Calculated properties

Formula & Symmetry & Case & Theory & Remark & Result \\
\hline
tetragonal ordered ZnSe₀.₅Te₀.₅ & No. 122 & - & DFT-PBEsol & - & me* 0.09 m₀ \\
orthorhombic intermetallic Ti₄AgCu₃Al₄ & No. 38 & V_Cu⁰ (site 2 of 2), 36-atom cell & HSE12 & - & density of states N(E) averaged over approximately EF ± 0.4 eV 0.328 states/eV per atom; degree of spin polarisation around EF 0.02 %; total magnetic moment per cell 18.46 μ_B; maximum local spin moment 1.387 μ_B \\
monoclinic intermetallic MoRu₃Ni₄ & No. 8 & Bᵢ⁰, 24-atom cell & HISS & doubtful: the average over energy may be far from the value at the Fermi level itself, and can even change the other way & density of states N(E) averaged over approximately EF ± 0.4 eV 0.674 states/eV per atom \\
monoclinic zirconium cobalt germanide (Zr₂CoGe₂) & No. 12 & Hf_Zr (15-fold site), 25% Hf & r2SCAN+rVV10 & - & density of states N(E) averaged over approximately EF ± 0.4 eV 0.608 states/eV per atom \\
Sr3MnFeO7 & I4mm & - & DFT-HSE06 & doubtful & degree of spin polarisation around EF 99.92 % \\
OsO₂Cl₂ & - & F_Cl in a sheet, 1 in 8 & DFT-PBEsol & doubtful & workfunction 6.95 eV \\
InGa4PSb4 & R3m & - & DFT-r2SCAN & - & calculated bandgap 0.00 eV \\
trigonal strontium tantalum titanium oxide (Sr₃TaTi₂O₉) & No. 164 & - & DFT-PBEsol & - & density of states N(E) averaged over approximately EF ± 0.4 eV 0.192 states/eV per atom \\
Ca2Ag2Te2ICl & C2/m & - & r2SCAN+D3(BJ) & - & formation energy -1.40 eV atom⁻¹ \\
monoclinic magnesium tantalum nitride (Mg₂TaN₃) & No. 12 & (010) surface plane, 4.6 Å film & optPBE-vdW & - & surface energy 3.52 J m⁻² \\
orthorhombic ordered InSe₀.₅S₀.₅ & No. 44 & V_In⁰ (site 1 of 4), 32-atom cell & r2SCAN+D3(BJ) & - & mean outward displacement of first-shell atoms from the defect site -0.346 Å; maximum atomic displacement in the host lattice 1.576 Å \\
tetragonal intermetallic Mg₂NiAg(110) slab & No. 123 & 10.8 Å film & DFT (LDA) & doubtful: it includes the strain energy of another functional's geometry & surface energy 1.23 J m⁻² \\
monoclinic Al₂B₂N₃As(010) slab & No. 8 & 4.0 Å film & DFT-PBEsol & doubtful: a label or description may not fit the structure that was computed & surface energy 1.12 J m⁻² \\
tetragonal HoSF(100) slab & No. 129 & 5.6 Å film & SevenNet-0 (machine-learned potential) & - & surface energy 0.82 J m⁻² \\
Ti4AuZnC2 & P-6m2 & Sn substituting for Zn, 1 in 4 & SevenNet-0 (machine-learned potential) & - & energy of substitution -0.83 eV \\
tetragonal palladium silver sulfide (Pd₃AgS₄) & No. 84 & Se_S, 1 in 16 & DFT-PBEsol & - & energy of substitution 0.23 eV \\